formula; symmetry; system; theory; remark; result
fluorinated m-HfO2(-111) (18.3 F/nm²); -; recoil ejection of HfF from the surface, outward-normal kick to the whole HfF group incl. shared ligands, 4 Hf-O, 3 Hf-F and 1 F-Hf bonds to the surface, Hf 2.72 Å below the highest atom, 1.31 nm² cell, 0 K, one trajectory, 22.25 eV recoil; r²SCAN molecular dynamics; may be off, as the trajectory didn't conserve energy well; "polar angle of the HfF2O flight direction upon escape from the surface 24 degrees; translational kinetic energy of HfF2O parallel to the surface at the moment of escape 0.35 eV; rotational and vibrational kinetic energy of HfF2O on leaving the surface 1.09 eV; lattice kinetic energy as the departing HfF2O clears the slab 5.33 eV; Δr_max of the slab atoms as the ejected HfF2O comes clear 4.08 Å"
gaseous SrH2; -; name: strontium dihydride; binary-encounter-Bethe (BEB) theory on G0W0 levels//ωB97X-D3(BJ); not checked against measurements; "Maxwellian-averaged ionization rate coefficient at an electron temperature of 2 eV 1.5e-15 m³/s; Maxwellian-averaged ionization rate coefficient at an electron temperature of 3 eV 7.4e-15 m³/s; Maxwellian-averaged ionization rate coefficient at an electron temperature of 5 eV 2.9e-14 m³/s; Maxwellian-averaged ionization rate coefficient at an electron temperature of 10 eV 9e-14 m³/s"
amorphous oxide of Ga and Zn in the atomic ratio 2:1; -; "O atom (bonded to 3 Ga; 3.81 Å from the defect) at interstitial H (charge -1; as H on metal; nearest metals Zn at 1.7 Å, Ga at 1.7 Å, Ga at 3.2 Å, Ga at 3.3 Å and Ga at 3.4 Å)"; LAK on r²SCAN geometries; "such values missed their lab check; a learned potential made the glass; usually not the lowest form at this charge; includes a lasting rearrangement of the glass"; ¹⁷O quadrupole coupling constant (C_Q) 6.39 MHz
LaSi2; I41/amd; randomly placed Si vacancies, 6.2 per 100 lattice sites, or 9% of the Si sites, atoms at rest, averaged over directions; PBEsol + Kubo-Greenwood; from only one cell; "electrical resistivity in the T → 0 limit 88.4 uOhm cm; concentration-normalised residual resistivity of the defects 14 μΩ cm per % of sites"